DFT results

Formula  Space group  Case  Theory  Remark  Highest zone-center phonon [cm⁻¹]
AcSCl  F-43m, no. 216  biaxially strained by +0.5% in the (111) plane  HSE12  without LO-TO splitting  222
PdPtSn2S8  P-1, no. 2  biaxially strained by +3.6% in the (100) plane  rVV10  without LO-TO splitting  305
MgZn3S2Te2  C2  -1.6% uniaxial strain along [100]  r2SCAN meta-GGA  without LO-TO splitting  350
ordered CaSe0.8Te0.2  I4/m, no. 87  biaxially strained by -1% in the (001) plane  r²SCAN+D3(BJ)-ATM  without LO-TO splitting  236
chalcopyrite CuBSe2  I-42d, no. 122  -  r2SCAN meta-GGA  without LO-TO splitting  579
ordered Zr0.5Ti0.5Se2  P2/m, no. 10  -  BEEF-vdW  doubtful: it relaxed to a cell whose proportions differ from the given one's by over 8%; without LO-TO splitting  268
Ag3SO4F  P-43m, no. 215  uniaxial strain ∥ [110]: -3%  r2SCAN meta-GGA  without LO-TO splitting  1066
chalcopyrite copper aluminium diselenide  -  uniaxial strain ∥ [110]: +2.25%  DFT (PBEsol)  without LO-TO splitting  353
half-Heusler MgCuSb  F-43m  -  DFT-LDA  without LO-TO splitting  222
AsOF  Pna21, no. 33  uniaxial strain ∥ [001]: +1%  r²SCAN+D3(BJ)  without LO-TO splitting  805
NaLiSc2Se4  I-4, no. 82  -  r2SCAN meta-GGA  without LO-TO splitting  291
TlAlO2  P63/mmc, no. 194  -  vdW-DF2  without LO-TO splitting  561
CdPbF6  R-3, no. 148  biaxially strained by +3% in the (0001) plane  DFT (PBEsol)  without LO-TO splitting  524
Rb4HCl3  Cmmm, no. 65  -  DFT (PBEsol)  without LO-TO splitting  469
CaRh3Ga2  P6/mmm, no. 191  -  PET-OMAD-S (machine-learned potential)  without LO-TO splitting  296
Nb2WTaC4  Cm, no. 8  -  PET-OMat-S (machine-learned potential)  without LO-TO splitting  600
SrCaPtZn  F-43m  -  r2SCAN meta-GGA  without LO-TO splitting  178
Ba3Si5  P-62m, no. 189  -  PET-OMAD-S (machine-learned potential)  without LO-TO splitting  423
GaIn2As2Sb  I-4m2, no. 119  -  PET-OMAD-S (machine-learned potential)  without LO-TO splitting  227
CaAg2AlS4  I-42m  -  SevenNet-0 (machine-learned potential)  without LO-TO splitting  401
Cs2Al2P2S  C2/m, no. 12  -  DFT (PBEsol)  without LO-TO splitting  432
CsCuAlF6  C2, no. 5  in the CsAgAlF6 lattice  r2SCAN meta-GGA  without LO-TO splitting  618
CaMg2Au2  I4/mmm, no. 139  -  r2SCAN meta-GGA  without LO-TO splitting  303
Sr2CuZn  R3m, no. 160  uniaxial strain ∥ [11-20]: +1.2%  r2SCAN meta-GGA  without LO-TO splitting  168
La3YO8  Cm, no. 8  -  r2SCAN meta-GGA  without LO-TO splitting  894
Li2HgBr2I2  P1  -  HSE06 hybrid DFT  without LO-TO splitting  331
ordered Mg0.75Hg0.25O  Imm2, no. 44  -  DFT (PBEsol)  without LO-TO splitting  582
Sc4LiCu  Cmmm, no. 65  -  HSE06 hybrid DFT  without LO-TO splitting  374
NbSbP2O10  P4mm, no. 99  biaxially strained by -0.8% in the (001) plane  r2SCAN meta-GGA  without LO-TO splitting  1198
yttrium sesquisulfide  Fddd, no. 70  -  r2SCAN meta-GGA  without LO-TO splitting  330
GeBiTe3  R-3, no. 148  -  PET-OMat-S+D3(BJ) (machine-learned potential)  without LO-TO splitting  276
MgZrZn  P4/nmm, no. 129  -  PET-MAD-S 1.6 (machine-learned potential)  doubtful: it relaxed to a cell whose proportions differ from the given one's by over 8%; without LO-TO splitting  253